DFT results

Within DFT-r2SCAN, interstitial H in amorphous InGaZnO4 (cooling rate of 3 × 10¹² K/s) (charge -1, H bonded to an O whose neighbours are Ga at 1.98 Å, Ga at 2.04 Å, Zn at 2.40 Å, next O at 2.81 Å from the H) (remark: a learned potential made the glass; this method's wavenumbers just missed their lab check) is found to have a harmonic O–H bond-stretching wavenumber of 3774 1/cm, a d_O-H of 0.963 Å and a Bader atomic charge of H of 0.56 e.